First-principles data

1. OH-terminated amorphous SiO2 (4.1 OH nm⁻²), reaction O-H* + HfCp2Me2 → O-Hf(C5H5)2Me* + CH4 (HfCp2Me2 = bis(cyclopentadienyl)dimethylhafnium) at a full inhibitor layer of bis(dimethylamino)dimethylsilane (bound by SiMe2(NMe2)2 + H* → SiC4H12N* + C2H7N; 2.1 per nm²), 1.45 nm² cell, gas at 10 Pa: transition-state theory on r2SCAN+rVV10 (remark: not checked against measurements; one patch of a glass that a learned potential made; the slab has a lower form; with estimated vibrations) log10 of the net rate per site in s⁻¹, ignoring competing reactions (150 °C) -10.8, log10 of the net rate per site in s⁻¹, ignoring competing reactions (250 °C) -9.3, log10 of the net rate per site in s⁻¹, ignoring competing reactions (350 °C) -8.2
2. clean Ru(0001) surface, reaction Ru(dmbd)(CO)3 → C9H9O3Ru* + H* (by C-H scission; Ru(dmbd)(CO)3 = tricarbonyl(2,3-dimethylbutadiene)ruthenium) at a full inhibitor layer of ethanol (bound by EtOH → C2H5O* + ½ H2; 5.7 per nm²), 1.57 nm² cell, gas at 10 Pa: transition-state theory on r2SCAN+rVV10 (remark: not checked against measurements; an unconfirmed saddle; assumes that the H is carried off; the inhibitors move aside, over an unknown barrier; with estimated vibrations) log10 of the net rate per site in s⁻¹, ignoring competing reactions (150 °C) -19.7, log10 of the net rate per site in s⁻¹, ignoring competing reactions (250 °C) -16.5, log10 of the net rate per site in s⁻¹, ignoring competing reactions (350 °C) -14.2
3. OH-terminated amorphous HfO2 (6.7 OH nm⁻²), reaction O-H* + Hf(OtBu)4 → O-Hf(OtBu)3* + tBuOH (Hf(OtBu)4 = tetrakis(tert-butoxo)hafnium) at a full inhibitor layer of acetic acid (bound by AcOH + OH* → C2H3O2* + H2O; 6.7 per nm²), less one molecule per cell,, 1.19 nm² cell, gas at 10 Pa: transition-state theory on rev-vdW-DF2//r2SCAN+rVV10 (remark: not checked against measurements; a higher saddle may lie on the way; a surface atom is drawn up, over an unknown barrier; an unconfirmed saddle; crowded by its periodic images; one patch of a glass that a learned potential made; with estimated vibrations) log10 of the net rate per site in s⁻¹, ignoring competing reactions (150 °C) -11.5, log10 of the net rate per site in s⁻¹, ignoring competing reactions (250 °C) -10.3, log10 of the net rate per site in s⁻¹, ignoring competing reactions (350 °C) -9.5
4. amorphous Si3N4 with 4.3 NH2 and 4.3 NH per nm², reaction N-H* + HfCl4 → N-HfCl3* + HCl at a full inhibitor layer of butyltrihydroxysilane (bound by Si(nBu)(OH)3 + NH2* → SiC4H11O3* + NH3; 3.4 per nm²), 1.16 nm² cell, gas at 10 Pa: transition-state theory on rev-vdW-DF2//r2SCAN+rVV10 (remark: not checked against measurements; an unconfirmed saddle; its edge-sharing tetrahedra may be unusually reactive; one patch of a glass that a learned potential made; the separated products may be too high; the slab has a lower form; with estimated vibrations) log10 of the net rate per site in s⁻¹, ignoring competing reactions (150 °C) -20.1, log10 of the net rate per site in s⁻¹, ignoring competing reactions (250 °C) -16.6, log10 of the net rate per site in s⁻¹, ignoring competing reactions (350 °C) -14.2
5. clean (100) surface of TiN, reaction [C4H10O3P]* + Ru(tmm)(CO)3 → [C4H10O3P]Ru(tmm)(CO)2* + CO (Ru(tmm)(CO)3 = tricarbonyl(trimethylenemethane)ruthenium) at a full inhibitor layer of butylphosphonic acid (bound by BuPO3H2 → PC4H10O3* + ½ H2; 5.6 per nm²), 1.78 nm² cell, gas at 10 Pa: transition-state theory on optB88-vdW//r2SCAN+rVV10 (remark: not checked against measurements; from a constrained structure, not a true saddle; its electronic state is in doubt; the final products' energy is unknown; with estimated vibrations) log10 of the net rate per site in s⁻¹, ignoring competing reactions (150 °C) -107.8, log10 of the net rate per site in s⁻¹, ignoring competing reactions (250 °C) -87.7, log10 of the net rate per site in s⁻¹, ignoring competing reactions (350 °C) -74.0
6. clean W(110) surface, reaction [C5H7O2]* + Hf(NEtMe)4 → NEtMe* + [C5H7O2]Hf(NEtMe)3* (Hf(NEtMe)4 = tetrakis(ethylmethylamido)hafnium) at a full inhibitor layer of acetylacetone (enol) (bound by Hacac → C5H7O2* + ½ H2; 2.7 per nm²), 1.48 nm² cell, gas at 10 Pa: transition-state theory on r2SCAN+rVV10 (remark: not checked against measurements; from a constrained structure, not a true saddle; the final products' energy is unknown; with estimated vibrations) log10 of the net rate per site in s⁻¹, ignoring competing reactions (150 °C) -54.4, log10 of the net rate per site in s⁻¹, ignoring competing reactions (250 °C) -45.4, log10 of the net rate per site in s⁻¹, ignoring competing reactions (350 °C) -39.3
7. OH-terminated amorphous Al2O3 (7.2 OH nm⁻²), reaction MoCl5 → MoCl4* + Cl* at a full inhibitor layer of ethanol (bound by EtOH + OH* → C2H5O* + H2O; 5.4 per nm²), 1.11 nm² cell, gas at 10 Pa: transition-state theory on r2SCAN+rVV10 (remark: not checked against measurements; from a constrained structure, not a true saddle; one patch of a glass that a learned potential made; the product can fall back, so it assumes a further step that takes 1 s; the slab has a lower form; the top may be a constrained point on the way into the layer; with estimated vibrations) log10 of the net rate per site in s⁻¹, ignoring competing reactions (250 °C) -16.4, log10 of the net rate per site in s⁻¹, ignoring competing reactions (400 °C) -15.8, log10 of the net rate per site in s⁻¹, ignoring competing reactions (550 °C) -15.4
8. clean Mo(110) surface, reaction [CH2O]* + HfCl4 → Cl* + [CH2O]HfCl3* at a full inhibitor layer of trimethoxy(propyl)silane (bound by Si(nPr)(OMe)3 → SiC5H13O2* + CH2O* + ½ H2; 2.0 per nm²), 1.54 nm² cell, gas at 10 Pa: transition-state theory on rev-vdW-DF2//r2SCAN+rVV10 (remark: not checked against measurements; the product can fall back, so it assumes a further step that takes 1 s; with estimated vibrations) log10 of the net rate per site in s⁻¹, ignoring competing reactions (150 °C) -7.4, log10 of the net rate per site in s⁻¹, ignoring competing reactions (250 °C) -7.7, log10 of the net rate per site in s⁻¹, ignoring competing reactions (350 °C) -8.6